First-principles data

compound, space group, method, mean electron mass [m_e]
Cd4S2SeTe, R3m, r2SCAN, 0.10
MgBeO2, Cm, r2SCAN, 0.44
Cs3Li3Sb2, R-3m, LDA, 0.19
IrTaO4, I41md, PBEsol, 1.44
rock-salt caesium fluoride, -, rSCAN, 0.42
InBiTe2, R3m, MN15-L, 0.22
Ca2CuO2I, R-3m, r2SCAN, 1.00